Simulation summary

Formula & Case & Method & Remark & Core-level Hf 4f7/2 binding-energy shift (relative to the substrate's own line) [eV] \\
\hline
amorphous HfO$_2$ with a surface OH density of 6.7 nm⁻² & surface Hf atom (bonded to 6 O; 1.7 Å below the adsorbate-free surface's top heavy atom) beside the adsorbed product of the step O-H* + O-Hf(NEtMe)3* → (O)2Hf(NEtMe)2* + HNEtMe (earlier: Hf(NEtMe)4 binds at O-H and loses NEtMe as HNEtMe), coverage 0.84 per nm² & PBEsol ΔSCF on r2SCAN+rVV10 geometries & its lab check passed, but had no case like this; one small patch, and a learned potential made the glass; the product may have lower forms; less sure for a transition metal in a compound & -0.04 \\